Within r2SCAN+SOC, Sc3RhIn3Sn2 in P-62m, hexagonal (remark: doubtful: it includes the strain energy of another functional's geometry) is found to have a formation enthalpy of -0.62 eV atom⁻¹.